Simulation summary

r²SCAN+rVV10 predicts that a surface Ru atom (bonded to 6 Al and 4 Ru, and to F of the adsorbate; level with the adsorbate-free surface's top heavy atom) beside reacted CF (split into C (on Al and Ru) and F (on Al and Ru)) on bare, unpassivated (110) RuAl (coverage 1.00 per nm²) (remark: other products may be lower) has a distance from Ru to its nearest bonded Al neighbour of 2.49 Å, a d_max(Ru–Al) of 2.70 Å, a length of the shortest ruthenium–ruthenium bond of 2.87 Å, a max. Ru-Ru bond distance of 3.01 Å and a d(Ru–F_ads) of 2.43 Å.